Calculated properties

gaseous SiH2(OSiH3), name: dihydrido(siloxo)silicon by binary-encounter-Bethe (BEB) theory on G0W0 levels//ωB97X-D3(BJ) (remark: not checked against measurements) → electron-impact ionisation rate coefficient for Maxwellian electrons at kT = 2 eV 3e-16 m³/s, electron-impact ionisation rate coefficient for Maxwellian electrons at kT = 3 eV 2.3e-15 m³/s, electron-impact ionisation rate coefficient for Maxwellian electrons at kT = 5 eV 1.4e-14 m³/s, electron-impact ionisation rate coefficient for Maxwellian electrons at kT = 10 eV 7.2e-14 m³/s